Calculated properties

compound & space group & case & method & distance from the Sc atom to its nearest neighbour, As (charge 0) [Å] & displacement of the Sc atom from the lattice site (charge 0) [Å] \\
\hline
cubic Al1 As4 In3 & P4̄3m & scandium incorporated on the aluminum sublattice, an ordered alloy & DD-RSH-CAM & 2.62 & 0.01 \\